Computed values

Formula; Symmetry; Theory; Remark; Result
MgBe2F6; No. 15; HSE06; -; "theoretical least direct gap 10.36 eV; theoretical band gap with spin-orbit coupling 10.34 eV"
Tl4Tb3ErS8; No. 166; r2SCAN+rVV10; -; "nearest neighbours (Er–S) 2.72 Å; nearest neighbours (Tb–S) 2.75 Å; nearest neighbours (Tl–S) 3.20 Å"
monoclinic RbH2PO4; No. 14; r2SCAN; -; "bulk over shear modulus 2.43; longitudinal sound speed 3.79 km/s; transverse sound speed 1.95 km/s; mean sound speed 2.18 km/s; Debye temperature 274 K; minimum lattice thermal conductivity 0.76 W/(m K)"
LiErSn; No. 186; r2SCAN; -; "interband ε2 (0.5 eV) 15; interband ε2 (0.75 eV) 9.2; interband ε2 (1 eV) 14; interband ε2 (1.25 eV) 15; interband ε2 (1.5 eV) 19; interband ε2 (2 eV) 24"
Mg3Ag2Ga9; No. 71; r2SCAN; -; "interband ε2 (0.5 eV) 88; interband ε2 (0.75 eV) 66; interband ε2 (1 eV) 60; interband ε2 (1.25 eV) 60; interband ε2 (1.5 eV) 55; interband ε2 (2 eV) 37"
Na4CuTeO6; C2/c; r2SCAN; -; "electron density of states mass 6.9 m_e; effective density of conduction states at 300 K 4.5e+20 per cm³; distance to the next conduction band of its spin 0.02 eV; distance to the conduction bottom of the other spin 0.72 eV; hole mass 8.9 m_e; hole density of states mass 10 m_e"
K4Nb2OS10; No. 29; HSE06; -; theoretical band gap 2.47 eV
La2GaSi3; No. 25; r2SCAN; -; "absorption of a small sphere in water (400 to 700 nm) 20 μm²/μm³; absorption of a small sphere in water (700 to 1350 nm) 4.6 μm²/μm³"
IrSi2; No. 225; r2SCAN; metallic, and in good metals electrons carry most of the heat; "electronic thermal conductivity by Wiedemann Franz at 300 K 44 W/(m K); bulk over shear modulus 7.07; longitudinal sound speed 5.15 km/s; transverse sound speed 1.78 km/s; mean sound speed 2.02 km/s; Debye temperature 242 K; minimum lattice thermal conductivity 0.79 W/(m K)"
Y2IrPt3Ga4; No. 115; r2SCAN; -; "elastic constant (C11) 168 GPa; elastic constant (C12) 142 GPa; elastic constant (C13) 129 GPa; elastic constant (C33) 186 GPa; elastic constant (C44) 40.6 GPa; elastic constant (C66) 55.2 GPa"
BaLaCuTeSeS; No. 62; r2SCAN+rVV10; -; "field gradient Vzz (Ba) 3.95 ×10²¹ V/m²; field gradient's asymmetry (Ba) 0.69; quadrupole coupling size (Ba) 22.5 MHz; highest NQR line (Ba) 12.1 MHz; field gradient Vzz (La) 6.14 ×10²¹ V/m²; field gradient's asymmetry (La) 0.68"
AgScTe2O8; Cmmm; r2SCAN; -; "electrons per atom (filled shells, Ag 4d) 9.7; band centre from the Fermi level (filled shells, Ag 4d) -2.05 eV; electrons per atom (filled shells, Sc 3d) 1.1; band centre from the Fermi level (filled shells, Sc 3d) -4.70 eV; electrons per atom (filled shells, Te 5s) 0.8; band centre from the Fermi level (filled shells, Te 5s) -11.63 eV"